Simulation summary

At the PBEsol level, the Mo-W compound MoW3 (Immm, #71) (+2% (010) biaxial strain, out-of-plane dimension fixed) shows a computed VBM–CBM gap of 0.00 eV.

At the PBEsol level, Zr2MoCu (P4/mmm) shows a C13 of 97.62 GPa, a C33 of 184.2 GPa, a C44 of 39.12 GPa, a Poisson's ratio (Hill) of 0.357, a longitudinal wave velocity of the polycrystalline aggregate of 4.932 km s⁻¹ and a transverse sound velocity v_t of the polycrystalline aggregate of 2.327 km s⁻¹.

According to MS1, the indium aluminum arsenide In7AlAs8 (R3m, #160) (remark: doubtful: it includes the strain energy of another functional's geometry) has a formation energy per atom of -0.29 eV atom⁻¹.

According to PET-OMat-S (machine-learned potential), Heusler HfPd2Sn has a lowest optical-branch frequency at the BZ center (negative for an imaginary mode) of 80.08 cm^-1.

According to rVV10, the barium lead iodide BaPb2I6 (R-3m, #166) (remark: without LO-TO splitting) has an ω_max(Γ) of 132 cm^-1.

At the r2SCAN level, the Y-Pt compound YPt (Cmcm, #63) shows a ρ(300 K) of 16.2 micro-ohm cm.

According to r2SCAN, K2H6GeO6 (R-3, #148) has a computed lowest direct band-gap energy E_dir of 5.066 eV.

According to HISS, the Mg-Sm-Y compound MgSm2Y (P4mm, #99) has a cell volume per atom of 38.6 Å3/atom.

According to WC, the yttrium lutetium boride Y3LuB4 (Cm, #8) (remark: doubtful: it includes the strain energy of another functional's geometry) has a formation energy per atom of -0.44 eV atom⁻¹.

According to LDA, B2NP (P-4m2, #115) (remark: doubtful: it includes the strain energy of another functional's geometry) has a formation energy per atom of -0.56 eV atom⁻¹.

At the rVV10 level, the strontium indium iodide SrIn2I4 (C2/m, #12) (-2.4% isotropic strain within the (010) plane) shows a lowest optical-branch frequency at the BZ center (negative for an imaginary mode) of 26.28 cm^-1.

According to PBEsol, the strontium scandium oxide Sr3Sc4O9 (R-3m, #166) has a hole conductivity effective mass (directional harmonic mean) of 1.245 m0, a G_VRH of 61.73 GPa, a Young's modulus E in the Hill approximation of 159.6 GPa, a C11 of 230.1 GPa, a C12 of 79.08 GPa and a C13 of 62.00 GPa.

At the TASK level, Cu2PbSTeSe (P21) shows a density of states within about 0.4 eV of the Fermi energy of 0.671 states/eV per atom.

At the r2SCAN+D3(BJ) level, K2TlVSe4 (I-42m) (at 1 GPa) shows a computed VBM–CBM gap of 1.46 eV.

According to r2SCAN, CAS2 (P-3, #147) has a formation energy per atom of -3.25 eV atom⁻¹. Experiment gives CaAl2Si2O8 (anorthite, P-1) a formation enthalpy of -4233.5 kJ/mol, or -3.3752 eV/atom (298 K).

According to r2SCAN+rVV10, stannite-type copper cobalt tin sulfide (remark: not the ground state) has a formation energy per atom of -0.52 eV atom⁻¹.